At the r2SCAN-L level, the (100) surface plane of Ba1 P4 Pd2 [I4/mmm] (t_film = 10.2 Å) shows a surface energy per unit area of 0.5 J m⁻².
At the HSE06 level, Ni2 S3 Sn1 [P-3m1] (remark: doubtful) shows an average volume per atom of 19 Å³/atom.